{"formula": "ordered WS1.5Te0.5", "sg": "P-3m1, #164", "case": "5% unlike-species pairs, P3m1 ordering", "xc": "DFT-LDA", "energy per atom referenced to the P3m1-ordered phase with 20% unlike pairs [meV/atom]": 4.954}
{"formula": "Al2GaN4Sc", "sg": "P3m1, #156", "case": "40% unlike-species pairs, P3m1 ordering", "xc": "HSEsol", "remark": "doubtful: it includes the strain energy of another functional's geometry", "energy per atom referenced to the P3m1-ordered phase with 20% unlike pairs [meV/atom]": 2.423}